First-principles data

Q: What does r2SCAN+rVV10 give for a surface Ti atom (bonded to 9 Ti, and to Cl of the adsorbate; 0.1 Å below the adsorbate-free surface's top heavy atom; one of 4 alike) beside reacted HfCl4 (split into Cl2Hf (on Ti) and 2 × Cl (on Ti)) on bare (0001)-oriented titanium surface (coverage 0.84 per nm²) (remark: other products may be lower)?
A: The shortest bond length Ti-Ti is 2.76 Å, the longest bond length Ti-Ti is 3.09 Å and the bond length Ti-Cl (to the adsorbate) is 2.48 Å.